First-principles data

When the GeO2/Ge(001) interface with Sb substituting the Ge of a dangling bond backed by two Ge and one O (0.8 Å deep in Ge, measured from interface 1) is calculated with HSE (remark: one site in one model; shallow levels aren't counted), the stable charge state throughout the Ge band gap is 0.00 e.